{"formula": "α-cristobalite SiO2(101) slab with single (Q3) silanols at a coverage of 4.9 nm⁻²", "case": "O atom (in C3H9O3Si; bonded to 2 O) of the adsorbed product of the step O-SiMe3* + O3 → O-SiMe2(OOOMe)* (earlier: SiMe3(NMe2) binds at O-H and loses NMe2 as HNMe2), adsorbed at an areal density of 0.61/nm²", "xc": "r2SCAN ΔSCF on r2SCAN+rVV10 geometries", "remark": "not checked against measurements; the product may have lower forms", "initial-state part of the O 1s shift (relative to O bonded to 2 O in gaseous O3) [eV]": -3.99}